First-principles data

Q: What does PBEsol on r2SCAN geometries give for a knocked-on tungsten atom in WS₂ (2H, atom with 6 S neighbours, 150-atom supercell, 0 K, lattice constants from r2SCAN+rVV10, PKA direction ≈3° from [101̄0], 65° from the direction to a bonded neighbour, path passing 1.4 Å from the W atom 2.8 Å along it, one MD run with a 35.7 eV PKA) (remark: not checked against measurements)?
A: The trajectory's peak potential energy above that of the defect-free crystal is 26.72 eV.

Q: What does r2SCAN+rVV10 give for a surface O atom (bonded to Ti, and to Si of the adsorbate; accepting an H bond from O; 0.1 Å above the adsorbate-free surface's top heavy atom) beside the adsorbed product of the step O-H* + SiH(NMe2)3 → O-SiH(NMe2)2* + HNMe2 on hydroxylated anatase TiO₂(001) surface (4.7 terminal OH/nm²) (surface concentration Γ = 0.78 nm⁻²) (remark: the real surface's full reconstruction is left out; the product may have lower forms)?
A: The r(O-Ti) is 1.86 Å, the O–Si bond length to the adsorbate is 1.64 Å and the hydrogen-bond distance to the H of the donor O–H group is 1.66 Å.

Task: estimate the r2SCAN+rVV10 result for Rh₁ on bare wurtzite ZnO(101̄0) (remark: this method missed its lab check on metal adatoms; a lower site may have been missed; one such structure, met by chance).
Answer: E_ads (free-atom reference) after it has entered or rearranged the surface -2.446 eV

Task: estimate the HSE06+D3(BJ) result for a W vacancy near the interface of amorphous HfO2 on monolayer WSe2 (3.2 Å into the monolayer WSe2 from interface 2, at a site bonded to 6 Se) (remark: one site in one model; the carrier is trapped on other atoms nearby; this method missed its lab check; includes rebonding).
Answer: vertical level for charge 0 → -1 above the VBM of monolayer WSe₂ 0.52 eV, reorganization energy in the final charge state, q = 0 → -1 0.25 eV, vertical level for charge -1 → 0 above the VBM of monolayer WSe₂ 0.06 eV, reorganization energy in the final charge state, q = -1 → 0 0.21 eV and configuration-coordinate difference ΔQ between the 0 and -1 charge states 6.5 amu^½ Å